Calculated properties

reaction cod* → cyclo[CH2CH2CHCHCH2CHCHCH]* + H* on Rh(111), cod: 1,5-cyclooctadiene by r2SCAN+rVV10//rev-vdW-DF2 (remark: the same calculation in rev-vdW-DF2 missed its lab check; the slab's lower magnetic state isn't used) -> E_TS − E_IS, with the adsorbed reactant as initial state 0.22 eV, transition-state energy relative to the gas-phase reactant -2.35 eV
dissociation of H from adsorbed BHOC(CH3)(CHC(CH3)(O)), leaving BOC(CH3)(CHC(CH3)(O))* with H* also adsorbed, at Ru(0001) by r2SCAN+rVV10//rev-vdW-DF2 (remark: the same calculation in rev-vdW-DF2 missed its lab check) -> E_TS − E_IS, with the adsorbed reactant as initial state 0.32 eV
the reaction C2* → 2 C* on Ru/Si-terminated CsCl-type RuSi(110) by RPBE//rev-vdW-DF2 (remark: the surface itself rearranges; only an estimate, as no saddle converged) -> E_TS − E_IS, with the adsorbed reactant as initial state 1.57 eV
the reaction Ta(NH3)F* → Ta(NH3)* + F* on N-terminated ε-TaN(10-11) by rev-vdW-DF2 (remark: this method missed its lab check) -> E_TS − E_IS, with the adsorbed reactant as initial state 1.01 eV
transfer of one bromine atom from adsorbed MoBr4 to the Mo/N-terminated β-Mo2N(001) surface to leave adsorbed MoBr3 by rev-vdW-DF2 (remark: this method missed its lab check; it probably has a faster way to split; a reactant or product has no intact minimum) -> E_TS − E_IS, with the adsorbed reactant as initial state 0.46 eV, transition-state energy relative to the gas-phase reactant -5.62 eV
reaction Ni(dmap)* → Ni(CH3N(CH3)CH2C(CH3)O)* + H* on Ni(111), dmap: 1-dimethylamino-2-propoxide by r2SCAN+rVV10//rev-vdW-DF2 (remark: the same calculation in rev-vdW-DF2 missed its lab check) -> E_TS − E_IS, with the adsorbed reactant as initial state 1.04 eV
reaction AlCpCl2* → AlCl2* + (Cp)* on Al-terminated Al3Ti(110) by RPBE//rev-vdW-DF2 (remark: the saddle has no imaginary mode on a rigid slab) -> E_TS − E_IS, with the adsorbed reactant as initial state 0.53 eV, transition-state energy relative to the gas-phase reactant -0.36 eV
CH3CH2CH(ads) → CH3CH2C(ads) + H(ads) on Al3Sc(111) with mixed Al/Sc termination by optB88-vdW//rev-vdW-DF2 (remark: the same calculation in rev-vdW-DF2 missed its lab check) -> E_TS − E_IS, with the adsorbed reactant as initial state 1.28 eV